Q: What does PW6B95-D3(BJ)//ωB97X-D3(BJ) give for the product complex for the gas-phase ligand-exchange reaction Ta(CH3)F4 + Al(CH3)3 → Ta(CH3)2F3 + Al(CH3)2F (2S+1 = 1) (remark: not checked against measurements)?
A: The enthalpy minus the summed enthalpies of the isolated reactants, all at 298 K is -124.3 kJ mol⁻¹.

Q: What does DFT-r2SCAN give for an O atom (bonded to 3 In at 2.06 to 2.09 Å) in amorphous In2O3 (defect-free, quenched sample 6) (remark: such values missed their lab check; a learned potential made the glass)?
A: The oxygen-17 quadrupolar coupling C_Q is 5.62 MHz and the quadrupolar asymmetry parameter ηQ is 0.38.

Q: What does HSE06 ΔSCF on r2SCAN+rVV10 geometries give for a surface O atom (bonded to H and La, and to Al of the adsorbate; 1.1 Å above the adsorbate-free surface's top heavy atom) beside the adsorbed product of the step O-H* + O-AlMe(OiPr)* → (O)2Al(OiPr)* + CH4 (earlier: AlMe2(OiPr) monomer binds at O-H and loses Me as CH4) on (0001)-oriented hexagonal La2O3 with a hydroxylated surface carrying 10.0 OH sites per nm² (adsorbate coverage of 0.83 per nm²) (remark: its lab check passed, but had no case like this; one of several forms of this termination; the surface is metastable, as it has a lower form; the substrate's O line converged slowly; the product may have lower forms; a little less sure, as it converged slowly)?
A: The ΔBE(O 1s) vs. the substrate peak is 3.60 eV.

Q: What does binary-encounter-Bethe (BEB) theory on Hartree-Fock orbitals with an ωB97M-V threshold give for gaseous InF(NH2)2 (name: diamidofluoroindium) (remark: this method missed its lab check)?
A: The peak total electron-impact ionisation cross-section is 9.54 Å².

Q: What does a mean-field microkinetic model on rev-vdW-DF2 (worse than guessing on published processes) give for the MoSi2 film grown by thermal ALD from sequential MoO2Cl2 and SiH2I2 exposures, in that order, on Si-terminated tetragonal-phase MoSi2(112) (doses: 10 Pa for 2 s then 100 Pa for 10 s, with 5 s purges) (remark: this model missed its lab check; some by-products' volatility is assumed; saturation is unsure, as dense layers rebuild the surface; no growth of MoSi2, with solid SiO2 favoured; that may be false, as this functional puts deposition too far uphill)?
A: The net growth per cycle of molybdenum at a deposition temperature of 300 °C is 0.00 atoms/nm² and the net growth per cycle of silicon at a deposition temperature of 300 °C is 0.025 atoms/nm².

Task: estimate the DFT (LDA) result for the Ruddlesden–Popper (RP) compound Ba4Zr3O10 ((001) thin film, biaxial strain ε = +2%, Cmce symmetry, ideal Ruddlesden–Popper axes, a ≤ b) (remark: the same calculation in r2SCAN+rVV10 missed its lab check; its symmetry isn't settled; r2SCAN+rVV10 missed a lab check of how strain shifts anatase's soft mode).
Answer: soft-mode frequency along the a axis 51 1/cm, frequency of the soft mode polarized along b 51 1/cm, soft-mode wavenumber along c 115 1/cm, fraction of the a-axis ionic permittivity due to the soft mode 0.12, ratio of the soft-mode dielectric strength to the ionic permittivity along b 0.12 and soft-mode fraction of the ionic dielectric tensor component ε_ion,cc 0.10

Q: What does transition-state theory on r2SCAN+rVV10 give for the reaction O-SiH2(NHtBu)* + O3 → O-SiH(NHtBu)(OOOH)* (oxidant's insertion; following O-H* + SiH2(NHtBu)2 → O-SiH2(NHtBu)* + tBuNH2; the grafted Si is bonded to one O of the surface) on α-cristobalite SiO2(101) with 4.9 single silanols per nm² (1.63 nm² cell) (remark: not checked against measurements; one determinant describes ozone poorly)?
A: The log₁₀ of the first-order rate constant for reaction from the adsorbed state, in s⁻¹, at 300 °C is 11.3 and the log₁₀ of the first-order rate constant for reaction from the adsorbed state, in s⁻¹, at 400 °C is 11.3.

Q: What does DD-PBE0 on HSE06 geometries give for the Mg_Si–Si_N center in β-Si3N4 in P6_3/m (charge -2, spin 1/2, on the N site with 3 Si at a mean 1.74 Å, about Cs symmetry, nucleus: Mg with 4 N at 1.89 to 2.29 Å and 1 Si at 2.46 Å, part of the defect, 2.46 Å from the atom with the most spin) (remark: the isotropic part lacks core polarization)?
A: The isotropic hyperfine constant a(²⁵Mg) is -8.60 MHz and the b(²⁵Mg) = (A∥ − a)/2 is -2.53 MHz.

Task: estimate the r2SCAN+rVV10 result for amorphous Si2N2O with 1.7 NH2, 3.4 OH and 3.4 NH per nm², after replacing 3.4 OH per nm² by Br (periodic surface cell, 1.18 nm² in area) (remark: one patch of a glass that a learned potential made; the starting surface has a lower form).
Answer: Q_Bader (mean) of added Br bound to 1 Si -0.74 e and average Br-Si distance for added Br with 1 bonded Si neighbors 2.227 angstrom

Q: What does DFT-r2SCAN give for brittle cleavage along a (100) sheet of Si solutes occupying Ge lattice sites in Ge in Fd-3m (Γ_Si = 1.55 nm⁻² (1 per 4 primitive 2D cells), cell charge q = 0, cut between atomic planes spaced by 1.42 Å, post-cleavage state with Si on the geometry-optimized surface)?
A: The net Bader charge of silicon is 0.16 e, the shortest silicon-germanium distance is 2.386 angstrom and the height of silicon relative to the outermost substrate atom is -0.92 angstrom.

Q: What does DFT-r2SCAN give for the B_Ga–Sn_Ga center in cubic GaAs (charge +1, Cs symmetry, local vibrational mode: the 2nd highest of 3)?
A: The harmonic vibrational frequency shift on substituting ¹⁰B for the defect's ¹¹B is 22.7 1/cm.

Q: What does binary-encounter-Bethe (BEB) theory on G0W0 levels//ωB97X-D3(BJ) give for gaseous HfBr(NMe2)3 (name: bromotris(dimethylamido)hafnium) (remark: not checked against measurements)?
A: The total EI cross section (10 eV) is 0.750 Å², the total EI cross section (12 eV) is 2.70 Å², the total EI cross section (15 eV) is 6.60 Å², the total EI cross section (20 eV) is 14.5 Å², the total EI cross section (30 eV) is 25.4 Å² and the total EI cross section (50 eV) is 33.8 Å².

Q: What does RPBE//r2SCAN+rVV10 give for the reaction HCl(g) → Cl(surface) + 1/2 H2(g) on initially bare Rh(111), after adsorbing 16.1 Cl per nm² (0.75 nm² cell) (remark: r2SCAN+rVV10 missed its lab check; a rebuilt layer, which a real surface needn't reach; r2SCAN+rVV10's magnetism here may be an artefact)?
A: The average reaction energy from zero to this coverage is 0.16 eV.

Task: estimate the optB88-vdW on rev-vdW-DF2 geometries result for an ordered monolayer of the phosphonic acid C12H27O3P (R-PO(OH)2 → RPO3H* + ½ H2, R = dodecyl) on bare WC(0001), ending in W (3.9 molecules/nm², 2 per cell) (remark: this kind of calculation missed its lab check; such changes were mostly too negative; noisy by about 0.05 eV).
Answer: ΔΦ -2.74 eV

Task: estimate the DFT-HSE06 result for the Li_Al–Ti_Al center in wurtzite AlN (charge +1, spin 1, about C1 symmetry, nucleus: N with 3 Al at 1.89 to 1.92 Å and 1 Li at 2.16 Å, with the most spin) (remark: the ground state is unsure).
Answer: ¹⁴N Fermi contact hyperfine constant 9.85 MHz, nitrogen-14 anisotropic hyperfine parameter (A∥ − a)/2 17.5 MHz, ¹⁴N NQCC 5.64 MHz, electric field gradient asymmetry parameter 0.03, atomic spin population (Voronoi partitioning) 0.752 electrons and s-orbital spin population in the atom's PAW sphere 0.017 electrons

Q: What does DFT-HSE06 give for the Au_Si–Cr_i center in diamond cubic Si (charge +1, spin 1, about C3v symmetry, nucleus: Si with 3 Si at 2.33 Å and 1 Au at 2.36 Å, 4.95 Å from the atom with the most spin) (remark: may be spin-contaminated; the isotropic part lacks core polarization)?
A: The A_iso(²⁹Si) is 11.3 MHz and the ²⁹Si anisotropic HFCC A_aniso (A∥ = A_iso + 2A_aniso) is 11.6 MHz.

Task: estimate the HSE06 on r2SCAN geometries result for SiGe (F-43m) with Be on 6.25% of the Si sites (1.5×10²¹ cm⁻³) (ordered alloy, periodic array of neutral dopants, at the undoped r2SCAN lattice, no spin-orbit coupling) (remark: not checked against measurements).
Answer: doping-induced valence band edge shift (aligned at the host cores) 0.320 eV, valence-band-edge spectral weight after doping 94 %, fraction of the valence band edge state on beryllium 4.5 %, CBM energy of the doped crystal relative to the pristine CBM, after alignment at the host cores 0.147 eV, band-unfolding weight of the CBM state 99 % and Be share of the CB edge 1.1 %

Q: What does RPBE give for Ru substituting for Si at the coincidence interface of C54 TiSi2(001) with Ti-terminated TiN(111) (one solute atom per 1.38 nm², matched at 7:19 surface cells, rotated by 4.2°, TiN strained by -3.1% and -3.6%, with a the shortest axis and c the longest) (remark: the same calculation in r2SCAN missed its lab check; an idealized interface, with no sites tried inside the TiN; may depend strongly on the coverage; the host has moments that may be an artifact; the interface was relaxed in a higher electronic state; the conductor would break within itself first)?
A: The Rice-Wang embrittlement energy per solute atom, signed negative for embrittlers and positive for cohesion enhancers, solute ending up on the TiSi2 fracture surface is -0.01 eV.

Q: What does DFT-HSE06 give for Fe substituting for B in free-standing single-layer h-BN (remark: depends on the cell's size; a hybrid suits the metal reservoir poorly; a lower bound, as the guest's own compounds aren't counted; not checked against measurements)?
A: The neutral dopant formation energy in B-rich conditions with bcc Fe as the dopant reference is 5.66 eV and the neutral dopant formation energy in N-rich conditions with bcc Fe as the dopant reference is 2.99 eV.

Q: What does RPBE//rev-vdW-DF2 give for the dissociation of adsorbed SiCl4 into adsorbed SiCl3 and adsorbed Cl on the Si-terminated (111) surface of NiSi2 precovered with 5.2 Cl per nm² (slab area 1.15 × 10⁻¹⁴ cm² per cell) (remark: the reactant is unbound in this method, so this means little)?
A: The ETS − EIS, with the adsorbed reactant as initial state is 1.76 eV.

Task: estimate the BEEF-vdW on rev-vdW-DF2 geometries result for an ordered monolayer of the phosphonic acid C11H25O3P (R-PO(OH)2 → RPO3H* + H*, R = undecyl, H* on a surface anion) on adsorbate-free rutile-type TiO2(110) (2.61 molecules/nm², 1 per cell) (remark: this kind of calculation missed its lab check; sensitive to the slab's thickness; such changes were mostly too negative).
Answer: change in work function after coating, taken as the vacuum-level step with band bending neglected -1.04 eV

Task: estimate the PBE0-D3(BJ)/SMD//B3LYP-D4 result for the aqueous cleavage of the Si-O bond of Si(OH)2F-OH by H2PO4⁻ (3 further explicit waters, etchant at 1 mol/L, an alternative to the lowest path found, associative path) (remark: this method missed its lab check).
Answer: maximum Gibbs energy rise from the reactants or any minimum to a later transition state at 25 °C 40.8 kJ mol⁻¹

Q: What does DFT-HSE06 give for the Cl_C–P_Si center in 4H-SiC (4H polytype, charge -1, spin 1/2, on the hexagonal site of C and the quasi-cubic site of Si, about C1 symmetry, nucleus: C with 4 Si at 1.84 to 1.89 Å, 1.84 Å from the atom with the most spin) (remark: rough, as it's sensitive to the k-mesh)?
A: The A(¹³C) principal value (smallest in magnitude) is 19.2 MHz, the ¹³C hyperfine tensor eigenvalue with the second-largest absolute value is 19.4 MHz, the largest-magnitude principal value of the ¹³C hyperfine tensor is 27.7 MHz and the part of the ¹³C hyperfine constant a_iso due to core-electron spin polarization is -1.46 MHz.

Task: estimate the DD-r2SCAN result for Ge on P's site in zinc-blende GaP in F-43m (net spin 1 μB at charge 0 and 0 μB at charge -1).
Answer: generalized coordinate change ΔQ, charge states 0/-1 1.47 amu^½ Å and maximum atomic displacement between charge states 0 and -1 0.08 angstrom

Task: estimate the LAK on r2SCAN geometries result for a Ga atom (bonded to 5 O; 4.00 Å from the defect) at an O vacancy holding one H (charge -1; as H on metal; the missing O was bonded to 1 In and 2 Ga; nearest metals Ga at 1.8 Å, In at 2.4 Å, Ga at 2.8 Å, In at 3.4 Å and Ga at 3.5 Å) in a-In–Ga–Zn–O with cation ratio In:Ga:Zn = 3:2:1 (remark: such values missed their lab check; a learned potential made the glass; it may ionize in a larger cell; metals trap two of the electrons, and in HSE06 such forms are almost never as stable as charge +1).
Answer: ⁷¹Ga QCC (C_Q) 13.3 MHz

Task: estimate the r2SCAN ΔSCF on r2SCAN+rVV10 geometries result for a surface Hf atom (bonded to 6 O; 0.7 Å below the adsorbate-free surface's top heavy atom) beside intact adsorbed Mo(CO)6 on bare monoclinic-phase HfO2 (001) substrate (adsorbate coverage of 0.95 per nm²) (remark: its lab check passed, but had no case like this; the surface is metastable, as it has a lower form; a bond of the surface opens; less sure for a transition metal in a compound).
Answer: ΔBE(Hf 4f7/2) vs. the substrate peak -0.47 eV, initial-state contribution to the Hf 4f7/2 core-level shift relative to the substrate peak -0.58 eV and Hf 4f7/2 final-state shift vs. the substrate line 0.11 eV

Task: estimate the result of a mean-field microkinetic model on r2SCAN+rVV10//rev-vdW-DF2 (worse than guessing on published processes) for thermal ALD of NiSi on Ni/Si-terminated NiSi(010) (axes b < a < c) from Ni(acac)2, then SiH3N(CH3)2 (doses: 10 Pa for 2 s then 100 Pa for 10 s, with 5 s purges, acac: acetylacetonate) (remark: this model missed its lab check; the precursor already loosens a ligand as it lands; the model has no sink for the precursor's carbon, so any that stays limits growth; saturation is unsure, as dense layers rebuild the surface; no growth of NiSi, with solid C favoured; that may be false, as this functional puts deposition too far uphill).
Answer: net growth per cycle of nickel at a deposition temperature of 200 °C 0.00 atoms/nm², net growth per cycle of silicon at a deposition temperature of 200 °C 0.00 atoms/nm², net growth per cycle of nickel at a deposition temperature of 300 °C 0.00 atoms/nm² and net growth per cycle of silicon at a deposition temperature of 300 °C 0.00 atoms/nm²

Q: What does LAK on r2SCAN geometries give for a Zn atom (bonded to 5 O; 2.93 Å from the defect) at an O vacancy (charge 0; the missing O was bonded to 1 In, 1 Ga and 2 Zn; nearest metals Ga at 1.6 Å, In at 1.6 Å, Zn at 2.7 Å, Zn at 2.9 Å and Ga at 3.1 Å) in a-In–Ga–Zn–O with cation ratio In:Ga:Zn = 1:1:2 (remark: such values missed their lab check; a learned potential made the glass)?
A: The C_Q(⁶⁷Zn) is 16.5 MHz.

Task: estimate the PBEsol ΔSCF on r2SCAN+rVV10 geometries result for an N atom (bonded to C and Ta, and to Ir of the surface) of intact adsorbed Ta(NtBu)(NEt2)3 on uncovered (111) face of iridium (adsorbate coverage of 0.63 per nm²) (remark: not checked against measurements).
Answer: core-level N 1s binding-energy shift (relative to N bonded to C and Ta in gaseous Ta(NtBu)(NEt2)3, after adding the adsorbate-free surface's work function) 0.99 eV

Q: What does LAK on r2SCAN geometries give for an O atom (bonded to 2 In and 2 Zn; 2.41 Å from the defect) at an O vacancy with one H 2.8 Å away (charge -1; as H on metal; the missing O was bonded to 3 In; the metals nearest to the vacant site are In at 1.6 Å, In at 1.8 Å, In at 2.3 Å, In at 3.2 Å and Ga at 3.6 Å) in a-In–Ga–Zn–O with cation ratio In:Ga:Zn = 3:1:1 (remark: such values missed their lab check; a learned potential made the glass; it may ionize in a larger cell; metals trap two of the electrons, and in HSE06 such forms are almost never as stable as charge +1; the sign means little, as η is near 1)?
A: The oxygen-17 quadrupolar coupling C_Q is 2.28 MHz.

Q: What does r2SCAN+rVV10 give for the reaction AlCH3(g) + H* → AlH(CH3)* (insertion in a surface bond) at a surface In atom on hydrogen-terminated InN(0001) surface (θ(H) = 3/4, in-plane cell area 1.30 nm²) (remark: a carrier lies partly on the slab's underside)?
A: The Al-In internuclear distance across the new bond in the optimized product structure is 2.71 angstrom and the Al-H internuclear distance across the new bond in the optimized product structure is 1.58 angstrom.

Task: estimate the DFT-HSE06 result for Pb_Zr in baddeleyite (ZrO2) (total magnetic moment 1 μB for q = -1 and 0 μB for q = -2) (remark: one charge is never the lowest (negative U)).
Answer: (2-/1-) defect level above the top of the valence band 2.87 eV and (2-/1-) defect level below the bottom of the conduction band 2.42 eV